DFT results

According to PBEsol on HSE06 geometries, a Rh interstitial in 4H-carborundum (4H polytype, charge 0, spin 1/2, about C1 symmetry, nucleus: Si with 4 C at 1.85 to 2.01 Å and 1 Rh at 2.30 Å, 1.93 Å from the atom with the most spin) (remark: the isotropic part lacks core polarization) has an A_iso(²⁹Si) of 10.4 MHz and a ²⁹Si anisotropic hyperfine parameter b (with A∥ = a + 2b) of 0.31 MHz.
At the PBEsol on HSE06 geometries level, Au on Si's site next to Se on Si's site in diamond cubic Si in Fd-3m (charge +2, spin 1/2, about Cs symmetry, nucleus: Si with 4 Si at 2.35 to 2.37 Å, 7.82 Å from the atom with the most spin, mean of 2 alike) (remark: the isotropic part lacks core polarization) shows an A_iso(²⁹Si) of -8.85 MHz and a ²⁹Si anisotropic hyperfine parameter b (with A∥ = a + 2b) of -2.49 MHz.